* MgBeSn2P2As2 (space group P1): LAK (remark: doubtful) mean electron effective mass 0.26 m_e
* hexagonal PtYAs (space group No. 187): MACE-MPA-0 (machine-learned potential) formation energy -1.22 eV/atom
* Ga4AlSb3As2 (space group Imm2): HSEsol volume 25.8 Å³/atom
* tetragonal IrMn7 (space group No. 139): SevenNet-0 (machine-learned potential) elastic constant C44 143.3 GPa, Poisson's ratio (Hill average) 0.433, longitudinal speed of sound in a polycrystal 6.876 km/s, transverse speed of sound in a polycrystal 2.360 km/s, elastic Debye temperature 359.7 K